Calculated properties

Q: What does HSE06 ΔSCF on r2SCAN+rVV10 geometries give for a C atom (in C6H16N2Zr; bonded to 3 H and N; one of 2 alike) of the adsorbed product of the step O-H* + O-Zr(NEtMe)3* → (O)2Zr(NEtMe)2* + HNEtMe (earlier: Zr(NEtMe)4 binds at O-H and loses NEtMe as HNEtMe) on hydroxylated hexagonal La2O3(0001), with 10.0 OH per nm² (coverage 0.83 per nm²) (remark: its lab check passed, but had no case like this; one of several forms of this termination; the surface is metastable, as it has a lower form; the product may have lower forms; a little less sure, as it converged slowly)?
A: The C 1s BE (vs. E$_{vac}$ of the adsorbate-free surface, one-point calibration to experiment) is 289.07 eV.

Task: estimate the r2SCAN ΔSCF on r2SCAN+rVV10 geometries result for a C atom (in C4H10Al; bonded to 3 H and C; one of 2 alike) of reacted AlEt3 (split into C4H10AlF (with F from the slab, on F) and C2H5 (on Si)) on Si(100)-(2×1), with one F on each dimer atom (coverage 0.85 per nm²) (remark: its lab check passed, but had no case like this; other products may be lower).
Answer: C 1s BE (vs. E$_{vac}$ of the adsorbate-free surface, one-point calibration to experiment) 290.07 eV

Task: estimate the PBEsol ΔSCF on r2SCAN+rVV10 geometries result for a C atom (bonded to 3 H and O) of intact adsorbed MeOH on α-quartz SiO2(0001) with 9.7 F per nm² (surface coverage 0.70 nm⁻²) (remark: its lab check passed, but had no case like this).
Answer: C 1s BE (vs. E$_{vac}$ of the adsorbate-free surface, one-point calibration to experiment) 293.01 eV

Task: estimate the PBEsol ΔSCF on r2SCAN+rVV10 geometries result for a C atom (in C6H18N3Ti; bonded to 3 H and N; one of 6 alike) of the adsorbed product of the step O-H* + Ti(NMe2)4 → O-Ti(NMe2)3* + HNMe2 on Ge(100)-(2×1) with every dimer capped by one OH and one H, the OH groups aligned on one side of the row (surface coverage 0.78 nm⁻²) (remark: its lab check passed, but had no case like this; the product may have lower forms).
Answer: C 1s BE (vs. E$_{vac}$ of the adsorbate-free surface, one-point calibration to experiment) 289.80 eV

Q: What does PBEsol ΔSCF on r2SCAN+rVV10 geometries give for a C atom (bonded to 3 H and C; one of 2 alike) of intact adsorbed AlMe2(OiPr) on bare (010) surface of NiSi (space group Pnma, b < a and b < c) (surface coverage 0.44 nm⁻²) (remark: its lab check passed, but had no case like this; the thin slab distorts; the surface is metastable, as it has a lower form; at best metastable, as a reacted form is lower)?
A: The C 1s core-level binding energy (CLBE, Fermi-level reference, aligned to one measured peak) is 285.01 eV.

Task: estimate the HSE06 ΔSCF on r2SCAN+rVV10 geometries result for a C atom (in C6H14O2Ti; bonded to 3 H and C; 3.6 Å above the adsorbate-free surface's top heavy atom; one of 2 alike) of the adsorbed product of the step O-H* + O-Ti(OiPr)3* → (O)2Ti(OiPr)2* + iPrOH (earlier: Ti(OiPr)4 binds at O-H and loses OiPr as iPrOH) on monoclinic HfO$_2$($\bar{1}$11) hydroxylated to 2.3 bridged and 2.3 terminal OH groups/nm² (surface coverage 0.76 nm⁻²) (remark: its lab check passed, but had no case like this; the product may have lower forms).
Answer: C 1s BE (vs. E$_{vac}$ of the adsorbate-free surface, one-point calibration to experiment) 290.02 eV

Q: What does r2SCAN ΔSCF on r2SCAN+rVV10 geometries give for a C atom (in C14H17Ru; bonded to 2 C, and to 3 Ta of the surface) of reacted Ru(EtCp)2 (split into C14H17Ru (on Ta) and H (on Ta)) on clean Ta(110) surface (surface coverage 0.81 nm⁻²) (remark: its lab check passed, but had no case like this; other products may be lower)?
A: The C 1s core-level binding energy (CLBE, Fermi-level reference, aligned to one measured peak) is 283.91 eV.

Task: estimate the HSE06 ΔSCF on r2SCAN+rVV10 geometries result for a C atom (in C10H29N5Ta; bonded to 2 H and N, and to Si of the surface) of reacted Ta(NMe2)5 (split into C8H23N4Ta (on N and Si), H (on N) and C2H6N (on Si)) on bare β-Si3N4(0001) (coverage 0.67 per nm²) (remark: its lab check passed, but had no case like this; the surface is metastable, as it has a lower form; other products may be lower).
Answer: C 1s BE (vs. E$_{vac}$ of the adsorbate-free surface, one-point calibration to experiment) 290.29 eV

Q: What does PBEsol ΔSCF on r2SCAN+rVV10 geometries give for a surface C atom (bonded to H and 3 Si; level with the adsorbate-free surface's top heavy atom) beside reacted HBr (split into Br (on Si) and H (on C)) on non-passivated (11$\bar{2}$0) surface of 4H-SiC (surface coverage 0.93 nm⁻²) (remark: its lab check passed, but had no case like this; other products may be lower)?
A: The C 1s BE (vs. E$_{vac}$ of the adsorbate-free surface, one-point calibration to experiment) is 288.93 eV and the XPS chemical shift of C 1s from the substrate component is 0.83 eV.

Q: What does PBEsol ΔSCF on r2SCAN+rVV10 geometries give for a C atom (bonded to 2 C and N) of intact adsorbed aniline on (1$\bar{1}$02) face of alpha-phase Al$_2$O$_3$, hydroxylated to 4.1 terminally bound and 4.1 bridge-bonded OH per nm² (surface coverage 0.82 nm⁻²)?
A: The C 1s BE (vs. E$_{vac}$ of the adsorbate-free surface, one-point calibration to experiment) is 290.88 eV.

Q: What does RPBE ΔSCF on r2SCAN+rVV10 geometries give for a C atom (bonded to 3 H and C) of intact adsorbed HNEtMe on clean Cu(111) surface (surface coverage 1.14 nm⁻²) (remark: its lab check passed, but had no case like this; the hole is probably overscreened in this small cell)?
A: The C 1s core-level binding energy (CLBE, Fermi-level reference, aligned to one measured peak) is 284.97 eV.

Task: estimate the r2SCAN ΔSCF on r2SCAN+rVV10 geometries result for a C atom (in C5H4N; bonded to N and C, and to O of the surface) of reacted pyridine (split into C5H4N (on O and Pt) and H (on Pt)) on p(2×2)-O/Pt(111) (0.25 ML, fcc hollow) (surface coverage 0.94 nm⁻²) (remark: its lab check passed, but had no case like this; other products may be lower).
Answer: C 1s core-level binding energy (CLBE, Fermi-level reference, aligned to one measured peak) 286.34 eV

Task: estimate the r2SCAN ΔSCF on r2SCAN+rVV10 geometries result for a C atom (bonded to 3 H and N; one of 4 alike) of intact adsorbed W(NtBu)2(NMe2)2 on adsorbate-free cubic-phase TaN(100) with structural distortion (surface coverage 0.65 nm⁻²) (remark: its lab check passed, but had no case like this; the thin slab distorts; the surface is metastable, as it has a lower form; the slab is probably too thin, so it may be 0.4 eV off; at best metastable, as a reacted form is lower; a bond of the surface opens).
Answer: C 1s core-level binding energy (CLBE, Fermi-level reference, aligned to one measured peak) 286.05 eV

Q: What does RPBE ΔSCF on r2SCAN+rVV10 geometries give for a C atom (in C8H23N2Si; bonded to 3 H and C; 3.9 Å above the adsorbate-free surface's top heavy atom; one of 2 alike) of reacted SiH2(NEt2)2 (turned into C8H23N2Si (with H from the slab, on Ru)) on Ru(0001), with a full layer of H in fcc hollows (coverage 0.63 per nm²) (remark: its lab check passed, but had no case like this; other products may be lower; the hole is probably overscreened in this small cell)?
A: The C 1s core-level binding energy (CLBE, Fermi-level reference, aligned to one measured peak) is 284.94 eV.

Q: What does PBEsol ΔSCF on r2SCAN+rVV10 geometries give for a C atom (bonded to 3 H and N; C-N 1.45 Å; one of 4 alike) of intact adsorbed Hf(NMe2)4 on hydroxylated wurtzite ZnO(0001) with a bridging OH density of 5.6 × 10¹⁴ cm⁻² (surface coverage 0.92 nm⁻²) (remark: its lab check passed, but had no case like this; the slab has an unscreened polarization field; the slab's own field lowers the top's lines by roughly 0.2 eV against the substrate's; a bond of the surface opens)?
A: The C 1s BE (vs. E$_{vac}$ of the adsorbate-free surface, one-point calibration to experiment) is 288.34 eV.

Q: What does PBEsol ΔSCF on r2SCAN+rVV10 geometries give for a C atom (bonded to 3 H and N; one of 6 alike) of intact adsorbed SiH(NMe2)3 on bare TiO$_2$ anatase (101) surface (surface coverage 0.86 nm⁻²) (remark: its lab check passed, but had no case like this; at best metastable, as a reacted form is lower)?
A: The C 1s BE (vs. E$_{vac}$ of the adsorbate-free surface, one-point calibration to experiment) is 290.78 eV.

Q: What does HSE06 ΔSCF on r2SCAN+rVV10 geometries give for a C atom (bonded to 2 F and 2 C; one of 4 alike) of intact adsorbed octafluorocyclobutane on hydroxylated m-ZrO$_2$($\bar{1}$11) at a bridging OH coverage of 4.5 nm⁻² (surface coverage 0.75 nm⁻²) (remark: its lab check passed, but had no case like this)?
A: The C 1s BE (vs. E$_{vac}$ of the adsorbate-free surface, one-point calibration to experiment) is 296.80 eV.

Q: What does r2SCAN ΔSCF on r2SCAN+rVV10 geometries give for a C atom (in C9H21O3Ti; bonded to 3 H and C; one of 6 alike) of reacted Ti(OiPr)4 (split into C9H21O3Ti (on Mo and O) and C3H7O (on Mo)) on half-monolayer (2×1) phase of O in triply coordinated sites on Mo(110) (surface coverage 0.55 nm⁻²) (remark: its lab check passed, but had no case like this; other products may be lower)?
A: The C 1s core-level binding energy (CLBE, Fermi-level reference, aligned to one measured peak) is 284.65 eV.

Q: What does PBEsol ΔSCF on r2SCAN+rVV10 geometries give for a C atom (bonded to O and Co; one of 2 alike) of intact adsorbed CoCp(CO)2 on bare, unpassivated (110) GaAs (surface coverage 0.74 nm⁻²) (remark: its lab check passed, but had no case like this; less sure, as electrons probably drifted into a level that the hole pulls down)?
A: The C 1s BE (vs. E$_{vac}$ of the adsorbate-free surface, one-point calibration to experiment) is 292.46 eV.

Q: What does r2SCAN ΔSCF on r2SCAN+rVV10 geometries give for a C atom (in CH3; bonded to 3 H, and to Al of the surface) of reacted InMe3 (split into C2H6In (on Al and F) and CH3 (on Al)) on AlN(0001) with 0.75 F per top-layer Al atom (surface coverage 1.00 nm⁻²) (remark: its lab check passed, but had no case like this; the slab has an unscreened polarization field; the slab's own field lowers the top's lines by roughly 0.55 eV against the substrate's; other products may be lower)?
A: The C 1s BE (vs. E$_{vac}$ of the adsorbate-free surface, one-point calibration to experiment) is 288.58 eV.

Q: What does PBEsol ΔSCF on r2SCAN+rVV10 geometries give for a C atom (bonded to H, O and 2 C) of intact adsorbed AlMe2(OiPr) on clean Al(111) surface (surface coverage 0.91 nm⁻²) (remark: its lab check passed, but had no case like this)?
A: The C 1s core-level binding energy (CLBE, Fermi-level reference, aligned to one measured peak) is 286.72 eV.

Q: What does HSE06 ΔSCF on r2SCAN+rVV10 geometries give for a C atom (in C6H19N3OTa; bonded to 3 H and N; one of 6 alike) of the adsorbed product of the step O-Ta(NMe2)4* + H2O → O-Ta(NMe2)3(OH)* + HNMe2 (earlier: Ta(NMe2)5 binds at O-H and loses NMe2 as HNMe2) on a-Ta$_2$O$_5$ functionalized with OH at 4.7 groups/nm² (surface coverage 0.79 nm⁻²) (remark: its lab check passed, but had no case like this; one small patch, and a learned potential made the glass; the surface is metastable, as it has a lower form; the product may have lower forms)?
A: The C 1s BE (vs. E$_{vac}$ of the adsorbate-free surface, one-point calibration to experiment) is 290.33 eV.

Task: estimate the HSE06 ΔSCF on r2SCAN+rVV10 geometries result for a C atom (in C2H6N; bonded to 3 H and N; one of 2 alike) of the adsorbed product of the step Hf(NMe2)4 → Hf(NMe2)3* + NMe2* on bare (010)-oriented β-Ga$_2$O$_3$ surface (surface coverage 0.73 nm⁻²) (remark: its lab check passed, but had no case like this; the surface is metastable, as it has a lower form; the product may have lower forms).
Answer: C 1s BE (vs. E$_{vac}$ of the adsorbate-free surface, one-point calibration to experiment) 291.24 eV

Task: estimate the HSE06 ΔSCF on r2SCAN+rVV10 geometries result for a C atom (in C2H3O2; bonded to 2 O and C) of the adsorbed product of the step OH* + AcOH → OAc* + H2O on hydroxylated rutile SnO2(110), with 4.7 terminal OH and 4.7 bridging OH per nm² (coverage 0.78 per nm²) (remark: its lab check passed, but had no case like this; the product may have lower forms).
Answer: C 1s BE (vs. E$_{vac}$ of the adsorbate-free surface, one-point calibration to experiment) 294.22 eV